First-principles data

subsurface oxygen occupying an interstitial position in Ir(111), 1.7 × 10¹⁴ O atoms/cm², most stable position in the 2.15–4.3 Å depth range / rev-vdW-DF2 / height of O relative to the top atomic plane of the clean surface: -3.64 angstrom / d_min(O–Ir): 1.95 angstrom / atoms-in-molecules (AIM) charge of oxygen: -0.85 e
substitutional O on the Ta site 0.9 Å below the N-terminated ε-TaN(10-11) surface, optimized geometry has O off its nominal site / rev-vdW-DF2 (remark: a host atom moved far off its site; metastable, as the impurity lies over 1 eV lower away from the site) / height of O relative to the top atomic plane of the clean surface: 0.12 angstrom / distance of O from the ideal lattice position: 2.26 angstrom / d_min(O–Ta): 1.96 angstrom / atoms-in-molecules (AIM) charge of oxygen: -1.05 e / max. host atom displacement: 1.21 angstrom
O-substituted Al(111) (one host atom replaced in the top layer), optimized geometry has O off its nominal site / rev-vdW-DF2 (remark: metastable, as the impurity lies lower away from the site) / height of O relative to the top atomic plane of the clean surface: -0.27 angstrom / distance of O from the ideal lattice position: 1.85 angstrom / d_min(O–Al): 1.81 angstrom / atoms-in-molecules (AIM) charge of oxygen: -1.75 e / max. host atom displacement: 0.28 angstrom